Calculated properties

[HSEsol] Sn3Ge2Si [I-4m2], (100) surface, 8.6 Å film, hydrogen-capped: calculated energy gap = 1.45 eV
[DFT (LDA)] SrGeV2O8 [C2/m]: calculated energy gap = 3.00 eV
[TASK] ZrSbSe [Immm], (100) surface, 5.6 Å film: calculated energy gap = 0.00 eV
[r2SCAN+SOC] V8Ru [I4/mmm], (110) facet, 18.8 Å film: calculated energy gap = 0.00 eV